Simulation summary

With DFT (r2SCAN), we obtain for Na2ZnSnS4 in Pc, No. 7 a total magnetic moment per atom of 0.0 μ_B/atom.

With r²SCAN+rVV10, we obtain for SrZn2Te3 in Cc, No. 9 a calculated bandgap of 1.9 eV.

Calculations on Ba3FeSbO7 in Cmcm, No. 63 (element: Li) with r²SCAN+U yield a mean binding energy of lithium atoms in the host's interstices of 0.64 eV, a mean lithium intercalation potential of 0.64 V, a volumetric strain ΔV/V_0 due to filling with Li of 16.2 % and an energy above the convex hull of competing phases when fully loaded with lithium of 65 meV/atom.

Calculations on InHf4S8 in R-3m, No. 166 with r²SCAN+rVV10 yield a ΔH_f of -1.6 eV/atom.

Calculations on gamma-Y2Si2O7 in P21/c, No. 14 with DD-r²SCANH with spin-orbit coupling yield a calculated bandgap of 8.4 eV.

With r²SCAN+rVV10, we obtain for CaMgSb in I4/mmm, No. 139 a ΔH_f of -0.9 eV/atom.

Calculations on MnPd in P4/mmm with OFR2 yield a D_calc of 9.51 g/cm3 and a DOS(E_F) of 0.11 per eV per atom.

Calculations on In4SbP3 in Amm2 with r²SCAN+rVV10 yield a mean atomic volume of 28 Å3/atom.

With DFT (r2SCAN), we obtain for TaSbO4 in Pnna, No. 52 a ΔH_f of -2.4 eV/atom.

With optB86b-vdW, we obtain for BiSe2 in C2/m, No. 12 a D_calc of 7.36 g/cm3 and an E_hull (compound itself excluded from the hull) of 23 meV/atom.

Calculations on the (111) surface of Ti2TcCo in Fm-3m, No. 225 with DFT (r2SCAN) yield a workfunction of 3.8 eV.

Calculations on ScInS3 in Cmc21, No. 36 with DD-RSH-CAM with spin-orbit coupling yield a calculated DD-RSH-CAM minimum direct gap minus fundamental gap of 0.08 eV.